{"formula": "VOs2Al", "sg": "Fm-3m, #225", "xc": "DFT-PBEsol", "remark": "without LO-TO splitting", "ω_max(Γ) [cm^-1]": 357}